First-principles data

At the DFT-PBEsol level, the (110) surface of Fe2CoGe (F-43m) (8.0 Å film) shows a workfunction of 4.83 eV.